DFT results

CsHf2As3 in P-3m1; r2SCAN+rVV10; average volume per atom 25 Å^3/atom
KNb2O4 in Pmmn; PBEsol; formation energy per atom -2.5 eV atom⁻¹
Sc3SiSe2 in C2/c; r2SCAN+rVV10; mass per unit volume 4.38 g/cm3; ΔE vs. competing phases -2 meV atom⁻¹; cohesive energy (E_coh) 5.38 eV atom⁻¹; Fermi-level density of states 0.31 per eV per atom
Cd3S2BrCl in P213; r2SCAN+rVV10; net spin moment 0.0 μB/atom
LaAsS in Pnma, temperature: 300; Boltzmann equation in r2SCAN+rVV10; lattice thermal conductivity (κxx + κyy + κzz)/3 at 300 K (r2SCAN, BTE) 5.14 W m⁻¹ K⁻¹; lattice contribution to the thermal conductivity along the least conducting axis at 300 K, calculated by solving the BTE with the r²SCAN functional 3.41 W m⁻¹ K⁻¹; r2SCAN Boltzmann-transport lattice thermal conductivity anisotropy (highest/lowest direction) at 300 K 1.88; r2SCAN Boltzmann-equation mean phonon linewidth relative to frequency at 300 K 0.78 %; wave-like tunneling fraction of the lattice thermal conductivity at 300 K from the Boltzmann transport equation with r2SCAN 3.27 %
cubic double perovskite Sr2AlNbO6; r2SCAN's harmonic phonons, and in part a learned potential's expansion of a structure that it relaxed and DFT didn't; band-gap ZPR with r2SCAN phonons -517 meV; zero-point plus thermal band-gap renormalisation at 300 K (r²SCAN phonons) -575 meV; temperature coefficient of the bandgap dE_g/dT around 300 K using r2SCAN phonons -0.427 meV/K
MgSc2O4 in Fd-3m, (100) facet; PBEsol; surface energy per unit area 1.2 J m-2
Mn2TiO5 in Cmcm; r2SCAN+U; shear modulus 69 GPa; tensile modulus 179 GPa